First-principles data

PBEsol gives Ti6InSn (Pm-3) a DOS near E_F (about ±0.2 eV) of 1.513 states/eV per atom, a Hill shear modulus of 47.45 GPa, an E_VRH of 125.9 GPa, a single-crystal elastic constant C11 of 209.7 GPa, a single-crystal elastic constant C12 of 76.60 GPa and a single-crystal elastic constant C44 of 37.73 GPa.

PBEsol+DMFT predicts that Sc2HfNbO (P4/mmm) has a maximum long-time d-shell magnetic moment in the paramagnetic phase of 0.211 μB, a largest equal-time local magnetic moment of any d shell of 1.805 μB and a ratio of the quasiparticle effective mass to the band mass of 1.084.